W3Se2Te4 (P3m1), point defect Ta_W (site 2 of 3), site fraction 1/12; GGA-PBEsol (remark: doubtful); net spin moment of the cell 0.000 μB; largest spin moment on one atom 0.000 μB
Pt2W2NbSi6 (Cm); LDA; density of states within about 0.4 eV of the Fermi level 0.453 states/eV per atom
CrSeI (P2_1/m); r²SCAN (remark: doubtful); electron effective mass 1.48 m_e
Zr2Si (I4/mcm), point defect Mo_Si, site fraction 1/8; PET-MAD-S 1.6 (machine-learned potential); substitution energy 3.25 eV
Si2CN4 (Pc), point defect Cr_Si, site fraction 1/8; SCAN (remark: doubtful: it includes the strain energy of another functional's geometry); substitution energy 2.68 eV
VBiO4 (C2), point defect Pb_Bi, site fraction 1/4; r²SCAN; net spin moment of the cell 1 μB; largest spin moment on one atom 0.166 μB
Ga2Se2Te (Cc), neutral point defect Te_Ga (next to 3 Se and 1 Te), 40-site supercell; HSE; computed gap between filled and empty levels 0.826 eV; net spin moment of the cell 1 μB; largest spin moment on one atom 0.274 μB
Ga2Au3Y (P-1), neutral point defect Ga_i, relative to the pure elements, supercell of 24 atoms; LDA (remark: doubtful: it includes the strain energy of another functional's geometry); formation energy 0.35 eV
ThCaBr6 (Pmma); rVV10; computed band gap 2.09 eV
Sn3Mg6Sr2 (P31m), neutral point defect Sn_Mg (10-fold site), 33-site supercell; GGA-PBEsol; density of states within about 0.4 eV of the Fermi level 0.318 states/eV per atom
Mo4S3SeTe4 (P3m1), point defect Br_Te (site 1 of 4), site fraction 1/12; r2SCAN+rVV10; lattice constant a 3.361 Å; lattice constant c 26.64 Å; mean distance from the doped site to its 3 nearest neighbours 2.596 Å; change in volume per atom -0.934 %
Au3Ni8 (C2/m); GGA-PBEsol; density 13.08 g/cm³; mean distance to the nearest neighbour 2.464 Å; lattice constant a 8.077 Å; lattice constant b 3.700 Å; lattice constant c 9.343 Å; β of the conventional cell 105.4 °